We ran r2SCAN+SOC on the (010) surface of Mo2P3As (space group Cm) (9.4 Å film) (remark: doubtful: it includes the strain energy of another functional's geometry) and found that its surface energy is 2.32 J/m².
When the (11-20) face of HgZn2S3 (space group R3m) (t_film = 5.8 Å) is calculated with SevenNet-0 (machine-learned potential), the surface energy is 0.28 J/m².
We ran PBEsol on the (11-20) face of BaSrPtZn (space group R3m) (t_film = 6.7 Å) and found that its surface energy is 0.65 J/m².
We ran PBEsol on the (010) face of ordered Cd0.2Hg0.8S0.4Se0.6 (space group Imm2) (t_film = 8.5 Å) and found that its surface energy is 0.23 J/m².